Simulation summary

crystal; symmetry; functional; remark; formation energy [eV/atom]
Ru3FeCa2Si2P2; Cm; GGA-PBEsol; -; -0.84
C22H15F2O6P; P1; rVV10; -; -0.43
RuCuAl4; C2/m; RPA@r2SCAN; -; -0.36
GaAl2Sb2As; I4mm; DFT-LDA; doubtful: it includes the strain energy of another functional's geometry; -0.02